Simulation summary

Calculations on an In atom (bonded to 4 O at 2.05 to 2.09 Å) in amorphous InGaZnO4 (cooled at 270 K/ps) (defect-free, quenched sample 2) with HSE06 on r2SCAN geometries (remark: such values missed their lab check, which had only other elements; a learned potential made the glass) yield a ¹¹⁵In C_Q of 283 MHz.